DFT results

compound; case; theory; remark; adsorption energy, negative when adsorption is favourable [eV]
InMe3 adsorbed on Si(100)-(2×1), with one OH and one H on each dimer, and every OH on the same side of the row; coverage 0.85 per nm², intact; RPA+rSE@PBEsol//r²SCAN+rVV10; not checked against measurements; -0.90